NiIrSbO6 (P42nm) by r²SCAN+U and HSE06 -> highest polar longitudinal optical phonon frequency 782 cm-1
CuBO2 (I-42d) by r²SCAN -> electronic contribution to the dielectric constant 4.32, ionic contribution to the dielectric constant 6.02, refr. index 2.08, refractive index anisotropy (Δn) 0.013, below-gap reflectance 0.123, electronic contribution to the polarizability 4.02 Å³ per formula unit
In3(PO4)2 (I-43d) by r²SCAN (remark: signs depend on the cell's orientation) -> second-order nonlinear coefficient d14 -2.09 pm/V
barysilite Pb8MnSi6O21, T = 300 K by r²SCAN+U -> cubic anharmonic force as a percentage of the harmonic force at classical thermal displacements 15, percent of heat-carrying phonon scattering due to four-phonon processes 19, Wigner coherence term as a percentage of total κL 60
massicot (plumbous oxide) by r²SCAN+rVV10 -> pressure coefficient dω/dp of the highest optical phonon -8.6 cm-1/GPa, −∂ln ν/∂ln V for the topmost phonon mode -0.48, min. Grüneisen γ (modes ≥ 50 cm-1) -0.48, bulk modulus 25 GPa; vs observed: bulk modulus = 23 GPa (massicot, compression)
gallium antimonate (Cmmm), electron carriers by r²SCAN+SOC -> Seebeck coefficient α for a doping density of 1e+18/cm³ at 600 K -404 μV K⁻¹, Seebeck coefficient α for a doping density of 1e+19/cm³ at 600 K -214 μV K⁻¹, Seebeck coefficient α for a doping density of 1e+20/cm³ at 600 K -71 μV K⁻¹
Ba4NdMn3O12 (R-3m) by r²SCAN+U -> centroid of the phonon DOS 292 cm-1, Debye temperature θD from the average phonon frequency 560 K, largest frequency gap in the phonon band structure 124 cm-1, zero-point energy correction 54.3 meV atom⁻¹, heat capacity per unit mass at constant volume and 298 K 0.389 kJ/(kg K)
La3BeAlS7 (P63), T = 300 K by r²SCAN -> 50% thermal conductivity accumulation frequency at 100 nm grain size 44 cm-1, 90% thermal conductivity accumulation frequency at 100 nm grain size 210 cm-1
Ba2InTaO6 (Fm-3m), holes by HSE06+SOC -> Seebeck coefficient α for a doping density of 1e+18/cm³ at 600 K 835 μV K⁻¹, Seebeck coefficient α for a doping density of 1e+19/cm³ at 600 K 636 μV K⁻¹, Seebeck coefficient α for a doping density of 1e+20/cm³ at 600 K 438 μV K⁻¹, Seebeck coefficient α for a doping density of 1e+21/cm³ at 600 K 244 μV K⁻¹
YPtIn (P-62m) by PBEsol+SOC -> Tc (μ* = 0.10) 1.7 K, Tc (μ* = 0.16) 0.53 K
VMoF6 (R-3) by r²SCAN+U -> r.m.s. amplitude of thermal vibration of V along the c-axis at T = 298 K 0.079 Å, square root of the mean-square displacement (MSD) of V along an axis normal to c at 298 K 0.083 Å, r.m.s. amplitude of thermal vibration of Mo along the c-axis at T = 298 K 0.078 Å, square root of the mean-square displacement (MSD) of Mo along an axis normal to c at 298 K 0.082 Å, r.m.s. amplitude of thermal vibration of F along the c-axis at T = 298 K 0.118 Å, square root of the mean-square displacement (MSD) of F along an axis normal to c at 298 K 0.111 Å
niobium(IV) oxide (I41/a), T = 300 K by r²SCAN -> 50% thermal conductivity accumulation frequency at 100 nm grain size 95 cm-1, 90% thermal conductivity accumulation frequency at 100 nm grain size 250 cm-1